Calculated properties

crystal & symmetry & method & result & measured \\
\hline
B2 LaMg & - & r2SCAN & calculated band gap 0.00 eV & band gap = 0 eV (a metal, no gap) \\
monoclinic LiSc$_{2}$Ti$_{2}$N$_{5}$ & C2 & HSE06 & average volume per atom 10.1 Å3/atom & - \\
tetragonal Ta$_{3}$WGe$_{4}$As$_{4}$ & P4mm & a learned potential, on a structure that the potential relaxed and DFT didn't & MLIP-relaxed volume (no DFT relaxation) 16.50 Å3/atom; ΔE$_{f}$ with both energy and relaxation from an ML potential instead of DFT -0.305 eV/atom; ML-potential decomposition energy (negative if stable, structure relaxed by the potential and not by DFT) 72 meV atom⁻¹ & - \\
orthorhombic TlGaO$_{2}$(OH)$_{2}$(100) surface & Pnma & r²SCAN+rVV10 & VBM depth below vacuum (semi-local functional) 7.50 eV; electron affinity (semilocal DFT) 5.97 eV & - \\
trigonal LiNi$_{15}$Si$_{6}$Te$_{6}$ & P$\bar{3}$1m & r2SCAN & bulk elastic modulus 67 GPa & - \\
monoclinic NaSiSe$_{2}$ & P2/m & r²SCAN+rVV10 & calculated density 3.46 g cm⁻³; crystal binding energy relative to isolated atoms 3.58 eV/atom & - \\
cubic Co$_{2}$FeSi(210) surface & Fm$\bar{3}$m & r2SCAN & work function 4.45 eV & - \\
rhombohedral Cu$_{3}$RuO$_{6}$ & R$\bar{3}$ & r2SCAN & calculated density 6.40 g cm⁻³; decomposition energy (negative if stable) 79 meV atom⁻¹; crystal binding energy relative to isolated atoms 4.26 eV/atom; density of states at the Fermi level 0.29 per eV per atom & - \\